Calculated properties

compound	case	theory	remark	result
the reaction Al(CH3CH(CH2)CH3)2(Cp)* → Al(CH3CH(CH2)CH3)(Cp)* + CH3CH(CH2)CH3* on Al/Cu-terminated θ-CuAl2(101)	-	r2SCAN+rVV10//rev-vdW-DF2	the same calculation in rev-vdW-DF2 missed its lab check	activation barrier from the adsorbed reactant 0.34 eV; energy of the transition state relative to the gas-phase reactant -1.27 eV
the reaction AlH(CH3)2* → AlH(CH3)* + CH3* on Al/Co-terminated CoAl(110) precovered with 6.6 CO per nm²	0.91 nm² cell	optB88-vdW//rev-vdW-DF2	the same calculation in rev-vdW-DF2 missed its lab check on clean surfaces' barriers; the layer rearranges into a higher form than its reference, and a lower one may exist	activation barrier from the adsorbed reactant 0.80 eV; reverse activation barrier from the separately adsorbed products 1.00 eV; energy of the transition state relative to the gas-phase reactant -1.16 eV
H loss from adsorbed CH3CH2OH to give CH3CHOH* and H* on Mo(110) after preadsorption of 2.3 C5H5 per nm²	supercell area of 1.75 nm²	rev-vdW-DF2	this method missed its lab check on clean surfaces' barriers	activation barrier from the adsorbed reactant 0.79 eV; reverse activation barrier from the separately adsorbed products 1.22 eV
elementary step HCHO* ⟶ CH2* + O* on a Ru(0001) surface precovered with trimethylenemethane, C(CH2)3, at 2.9 nm⁻²	1.02 nm² cell, tmm: trimethylenemethane	r2SCAN+rVV10//rev-vdW-DF2	the same calculation in rev-vdW-DF2 missed its lab check on clean surfaces' barriers	activation barrier from the adsorbed reactant 1.20 eV; reverse activation barrier from the separately adsorbed products 2.18 eV; energy of the transition state less that on the clean surface, both relative to the gas 0.57 eV
reaction chd* → cyclo[CH2CHCHCHCHCH]* + H* on Ir(111) precovered with 2.5 Me-amd per nm²	1.61 nm² cell, Me-amd: N,N'-dimethylacetamidinate, chd: 1,3-cyclohexadiene	rev-vdW-DF2	this method missed its lab check on clean surfaces' barriers	activation barrier from the adsorbed reactant 0.73 eV
the reaction CH3CH2I* → CH2CH2I* + H* on Rh(111) precovered with 9.9 CO per nm²	1.01 nm² cell	rev-vdW-DF2	this method missed its lab check on clean surfaces' barriers	activation barrier from the adsorbed reactant 1.31 eV; reverse activation barrier from the separately adsorbed products 0.44 eV; energy of the transition state relative to the gas-phase reactant 0.43 eV; energy of the transition state less that on the clean surface, both relative to the gas 1.58 eV
reaction Ni(tmeda)* → Ni* + tmeda* on Al-terminated NiAl(100)	tmeda: tetramethylethylenediamine	RPBE//rev-vdW-DF2	-	activation barrier from the adsorbed reactant 0.65 eV
SiH3CH3* → CH3* + SiH3* step on Si-terminated tetragonal-phase MoSi2(112) at an Br pre-coverage of 6.5 nm⁻²	supercell area of 1.24 nm²	RPBE//rev-vdW-DF2	the surface itself rearranges; the layer has a lower arrangement that the search missed; the layer rearranges into a higher form than its reference, and a lower one may exist; the reactant is unbound in this method, so this means little	activation barrier from the adsorbed reactant 3.38 eV
bond scission of adsorbed CCHCHC(O)CCHCHC that gives CCHCHCCCHCHC* and O* on platinum (111)	-	optB88-vdW//rev-vdW-DF2	the same calculation in rev-vdW-DF2 missed its lab check	activation barrier from the adsorbed reactant 1.21 eV
the reaction (Cp)* → cyclo[CCHCHCHCH]* + H* on Al/Cu-terminated η2-CuAl(001) (axes b < c < a)	-	optB88-vdW//rev-vdW-DF2	the same calculation in rev-vdW-DF2 missed its lab check	activation barrier from the adsorbed reactant 1.41 eV
SiI3CH2CHCH2(ads) → CH2CHCH2(ads) + SiI3(ads) on mixed-terminated (Co/Si) CoSi2(110)	-	r2SCAN+rVV10//rev-vdW-DF2	the same calculation in rev-vdW-DF2 missed its lab check	activation barrier from the adsorbed reactant 1.40 eV; energy of the transition state relative to the gas-phase reactant -0.61 eV
the reaction SiH3Cl* → SiH2Cl* + H* on Si-terminated NbSi2(10-12) precovered with 7.8 CH3 per nm²	1.53 nm² cell	rev-vdW-DF2	this method missed its lab check on clean surfaces' barriers; the surface itself rearranges; the layer rearranges into a higher form than its reference, and a lower one may exist; may include a further rebuilding of the surface	activation barrier from the adsorbed reactant 0.05 eV; reverse activation barrier from the separately adsorbed products 0.56 eV; energy of the transition state less that on the clean surface, both relative to the gas 0.70 eV
the reaction HCHO* → CH2* + O* on Al-terminated Ni2Al3(10-11)	-	r2SCAN+rVV10//rev-vdW-DF2	the same calculation in rev-vdW-DF2 missed its lab check	activation barrier from the adsorbed reactant 0.89 eV; energy of the transition state relative to the gas-phase reactant -1.89 eV
the reaction ZrCp2Cl* → ZrCpCl* + (Cp)* on Al-terminated D023-ZrAl3(110)	-	r2SCAN+rVV10//rev-vdW-DF2	the same calculation in rev-vdW-DF2 missed its lab check; the barrier may be far too high, as the path may not begin at the reactant's lowest pose	activation barrier from the adsorbed reactant 0.75 eV
reaction Si2Cl6* → 2 SiCl3* on Ni/Si-terminated NiSi(111) precovered with 0.6 iPr-dad per nm²	1.54 nm² cell, iPr-dad: 1,4-diisopropyl-1,4-diazabutadiene	r2SCAN+rVV10//rev-vdW-DF2	the same calculation in rev-vdW-DF2 missed its lab check on clean surfaces' barriers; only an estimate, as no saddle converged	activation barrier from the adsorbed reactant 0.47 eV; energy of the transition state relative to the gas-phase reactant -0.22 eV
dissociation of adsorbed AlH(CH3) into adsorbed Al(CH3) and H on the Al/Ru-terminated RuAl(110) surface	-	r2SCAN+rVV10//rev-vdW-DF2	the same calculation in rev-vdW-DF2 missed its lab check; the slab's lower magnetic state isn't used; the top lies below the separated reactants or products	activation barrier from the adsorbed reactant 0.06 eV